RPBE ΔSCF on r2SCAN+rVV10 geometries run on TiN(111), with a full layer of O in the places of the next N, and H on one O in three, S atom (in CH3O3S, which has no bond to the surface; bonded to 3 O and C; accepting an H bond from O) of reacted MeSO3H (split into CH3O3S (with no bond to the surface) and H (on O)), coverage 1.08 per nm² (remark: not checked against measurements; an idealized termination; other products may be lower; the hole is probably overscreened in this small cell) finished: core-level S 2p3/2 binding-energy shift (relative to S bonded to 3 O and C in gaseous MeSO3H, after adding the adsorbate-free surface's work function) = -2.88 eV
r2SCAN ΔSCF on r2SCAN+rVV10 geometries run on clean Mo(110) surface, S atom (bonded to 4 Mo of the surface) of reacted SOCl2 (split into S (on Mo), O (on Mo) and 2 × Cl (on Mo)), coverage 0.89 per nm² (remark: not checked against measurements; other products may be lower) finished: vacuum-referenced S 2p3/2 BE shift (WF of the adsorbate-free surface added) from S coordinated to O and 2 Cl in SOCl2 vapor = -8.16 eV, initial-state part of the S 2p3/2 shift (relative to S bonded to O and 2 Cl in gaseous SOCl2, after adding the adsorbate-free surface's work function) = -4.41 eV, final-state (screening) part of the S 2p3/2 shift (relative to S bonded to O and 2 Cl in gaseous SOCl2, after adding the adsorbate-free surface's work function) = -3.75 eV
r2SCAN ΔSCF on r2SCAN+rVV10 geometries run on bare NiSi(010), in the setting Pnma, whose b is the shortest axis, S atom (bonded to H and C, and to Ni of the surface) of intact adsorbed EtSH, coverage 0.89 per nm² (remark: not checked against measurements; the thin slab distorts; the surface is metastable, as it has a lower form; at best metastable, as a reacted form is lower) finished: core-level S 2p3/2 binding-energy shift (relative to S bonded to H and C in gaseous EtSH, after adding the adsorbate-free surface's work function) = -0.71 eV, initial-state part of the S 2p3/2 shift (relative to S bonded to H and C in gaseous EtSH, after adding the adsorbate-free surface's work function) = 1.99 eV, final-state (screening) part of the S 2p3/2 shift (relative to S bonded to H and C in gaseous EtSH, after adding the adsorbate-free surface's work function) = -2.70 eV
PBEsol ΔSCF on r2SCAN+rVV10 geometries run on clean Co(0001) surface, S atom (bonded to H and C, and to 2 Co of the surface) of intact adsorbed MeSH, coverage 1.19 per nm² (remark: not checked against measurements; at best metastable, as a reacted form is lower) finished: core-level S 2p3/2 binding-energy shift (relative to S bonded to H and C in gaseous MeSH, after adding the adsorbate-free surface's work function) = -0.49 eV
HSE06 ΔSCF on r2SCAN+rVV10 geometries run on Si(100)-(2×1) with two H atoms per dimer, one at each end, S atom (bonded to 2 Si of the surface) of adsorbed atomic S, coverage 0.85 per nm² (remark: not checked against measurements; a bond of the surface opens) finished: S 2p3/2 binding energy shift relative to S bonded to 2 H in gas-phase H2S = -3.68 eV
r2SCAN ΔSCF on r2SCAN+rVV10 geometries run on (101)-oriented α-cristobalite SiO2 with a single-silanol surface concentration of 4.9 × 10¹⁴ cm⁻², S atom (in a molecule with no bond to the surface; bonded to H and C; accepting an H bond from O) of intact adsorbed BuSH, coverage 0.61 per nm² (remark: not checked against measurements) finished: core-level S 2p3/2 binding-energy shift (relative to S bonded to H and C in gaseous BuSH) = -0.03 eV, initial-state part of the S 2p3/2 shift (relative to S bonded to H and C in gaseous BuSH) = 0.92 eV, final-state (screening) part of the S 2p3/2 shift (relative to S bonded to H and C in gaseous BuSH) = -0.95 eV
RPBE ΔSCF on r2SCAN+rVV10 geometries run on Ir(111)-(2×2) with 0.25 ML of O in fcc sites, S atom (bonded to 2 O, and to O of the surface) of intact adsorbed SO2, coverage 0.98 per nm² (remark: not checked against measurements; a bond of the surface opens) finished: S 2p3/2 CLS relative to S coordinated to 2 O in an isolated SO2 molecule, with the pre-adsorption surface work function added = -3.47 eV
r2SCAN ΔSCF on r2SCAN+rVV10 geometries run on hydroxylated anatase TiO2(001) surface (4.7 terminal OH/nm²), S atom (bonded to H and C, and to Ti of the surface) of intact adsorbed EtSH, coverage 0.78 per nm² (remark: not checked against measurements; the real surface's full reconstruction is left out) finished: S 2p3/2 core-electron binding energy shift (ΔCEBE) relative to S bonded to H and C in the free ethanethiol molecule = -0.21 eV, initial-state part of the S 2p3/2 shift (relative to S bonded to H and C in gaseous EtSH) = 1.54 eV, final-state (screening) part of the S 2p3/2 shift (relative to S bonded to H and C in gaseous EtSH) = -1.75 eV